{"compound": "KSeO2F", "space_group": "P2_1/m", "method": "DFT-HSE06", "theoretical bandgap [eV]": 4.88}
{"compound": "Sr2Au3As", "space_group": "Fmmm", "method": "DFT-r2SCAN", "ratio of absorption cross-section to particle volume for a small sphere suspended in water at wavelengths of 400 to 700 nm [μm²/μm³]": 22, "ratio of absorption cross-section to particle volume for a small sphere suspended in water at wavelengths of 700 to 1350 nm [μm²/μm³]": 4.1}